Calculated properties

According to PBEsol on r2SCAN+rVV10 geometries, an unsupported 8-cation-layer (011) slab cleaved from ferroelectric o-Hf0.5Zr0.5O2 (Pca21) (polar axis c, Hf and Zr in alternate planes, 1×2 cell, with 3 × (OH⁻ added on the positive face and H⁺ added on the negative face) per 75 Å² cell) (remark: not checked against measurements; includes the effect of the field from its faces' net charge; it may have no barrier to the lower form; only metastable) has a slab energy in excess of the bulk crystal and free H2O at 0 K, divided by the total area of both surfaces of 0.903 J/m² and a relative energy (references: bulk monoclinic P21/c and free H2O, 0 K) of 319.4 meV per cation.